DFT results

GaAl3BAs5 (space group R3m), (11-20) slab, 3.9 Å thick layer; HSE; average nearest-neighbor distance 2.267 Å; film thickness (nucleus to nucleus) 2.614 Å; minimum nearest-neighbour distance 1.972 Å
Ga2Al3PAs4 (space group Imm2), (010) slab, 8.0 Å thick layer; HSE; average nearest-neighbor distance 2.409 Å; film thickness (nucleus to nucleus) 6.841 Å; minimum nearest-neighbour distance 2.333 Å